With r²SCAN+rVV10, we obtain for the reaction SiH3CH3(g) → SiH2CH3* + H* (dissociative adsorption) at the two atoms of one dimer (bare Si and bare Si) on H/Si(001)-(2×1), H-covered everywhere but the reaction site (cell cross-section 2.36 nm² parallel to the surface) a zero-point correction to the activation barrier (from the adsorbed state) of -0.01 eV, a zero-point correction to the transition-state energy (relative to the separated reactants) of 0.02 eV, a zero-point correction to the adsorption energy before reaction of 0.03 eV and a zero-point correction to the reaction energy (from the separated reactants to the product) of 0.05 eV.
With r²SCAN+rVV10, we obtain for the etch step (*O)3SiH + HCl(g) → (*O)2SiHCl + *OH (HCl breaking the Si-O back bond) on α-cristobalite SiO₂(101) surface with 4.9 single silanols/nm² (computational cell spanning 1.63 nm² in the surface plane) a zero-point correction to the activation barrier (from the adsorbed state) of 0.05 eV, a zero-point correction to the transition-state energy (relative to the separated reactants) of 0.11 eV, a zero-point correction to the adsorption energy before reaction of 0.05 eV and a zero-point correction to the reaction energy (from the separated reactants to the product) of 0.13 eV.